DFT results

Within rev-vdW-DF2, alpha-PbO (P4/nmm) (+0.75% biaxial strain in the (001) plane) is found to have an out-of-plane strain ε⊥ for the (001) orientation of -1.202 %.
Within DFT-PBE, tetragonal IrRh (P4/mmm) (-1.5% biaxial strain in the (001) plane) is found to have an out-of-plane strain ε⊥ for the (001) orientation of 1.248 %.
Within DFT-PBE, tetragonal Li2MnCoP2 (P-4m2) (-0.5% biaxial strain in the (001) plane) is found to have an out-of-plane strain ε⊥ for the (001) orientation of 0.331 %.
rutile NiF2 (P42/mnm) (-0.8% biaxial strain in the (001) plane) was studied in DFT-r2SCAN, where its out-of-plane strain ε⊥ for the (001) orientation equals 0.698 %.